Calculated properties

Q: What does optB88-vdW give for a 2D sheet of PbTl2GeTe2 (remark: doubtful)?
A: The WF is 5.39 eV.